RaSnCl6 (R-3) | r2SCAN | crystal density 4.223 g/cm^3 | mean NN distance 2.570 Å | length of lattice vector a 9.427 Å | cell length c 8.542 Å | mean nearest-neighbour (NN) separation for chlorine 2.450 Å
Pb2STe (Pmn21) | r²SCAN+rVV10 | crystal density 7.721 g/cm^3 | mean NN distance 2.959 Å | length of lattice vector a 4.398 Å | unit cell dimension b 12.41 Å | cell length c 4.523 Å | mean distance d_avg of the 3 nearest atoms from the Pb site 2.987 Å